First-principles data

Q: What does HSE06 give for C-for-O substitution near the interface of a-SiO$_2$ capping a-InGaZnO$_4$ (model 2) (d$_{int}$ = 3.4 Å (in a-InGaZnO$_4$, from interface #2)) (remark: one site in one model; one charge is only metastable; the glass itself may hold the carrier; includes a wider rearrangement of the stack; its depth differs with its charge; this method missed its lab check)?
A: The +4/-2 CTL referenced to the VBM of amorphous InGaZnO$_4$ is 2.83 eV.

Task: estimate the HSE06 result for Ga-site Fe near the a-Al$_2$O$_3$/a-InGaZnO$_4$ interface (z = 0.4 Å into a-InGaZnO$_4$ (z = 0 at interface 2), bonding neighbors: 5 O) (remark: one site in one model).
Answer: +1/0 CTL referenced to the VBM of amorphous InGaZnO$_4$ 1.14 eV, E$_{CBM}$(a-InGaZnO$_4$) − ε(+1/0) 1.49 eV, +1/0 CTL referenced to the VBM of amorphous Al$_2$O$_3$ 1.01 eV and E$_{CBM}$(a-Al$_2$O$_3$) − ε(+1/0) 4.43 eV

Task: estimate the HISS result for C replacing O, plus added H, near the interface of an amorphous HfO$_2$ layer on amorphous InGaZnO$_4$ (d$_{int}$ = 3.1 Å (in a-InGaZnO$_4$, from interface #1)) (remark: one site in one model; one charge is only metastable; the passivant doesn't stay bonded at the defect; includes a wider rearrangement of the stack; its depth differs with its charge; the same calculation in HSE06 missed its lab check).
Answer: +3/+2 CTL referenced to the VBM of amorphous InGaZnO$_4$ 4.86 eV